Compound & Symmetry & System & Functional & Remark & Result \\
\hline
Ba$_{3}$CdCr$_{4}$(PO$_{4}$)$_{8}$ & P1 & - & r2SCAN+U & - & volume 13.0 Å³/atom \\
Gd$_{5}$Te$_{7}$ & C2/m & - & DFT (r2SCAN) & the magnetic order is undecided & net moment 0.59 μB/atom \\
Al2BiP & I-42d & Fe on Al's site & r2SCAN+rVV10, against HSE06's band edges & - & defect's acceptor level, above the valence-band top 0.80 eV; defect's deepest level, from the nearer band edge 0.66 eV \\
ordered Cd$_{0.8}$Zn$_{0.2}$S & I$\bar{4}$ & - & r2SCAN+rVV10 & - & density 4.73 g/cm³; energy above competing phases 6 meV/atom; cohesive energy 3.04 eV/atom \\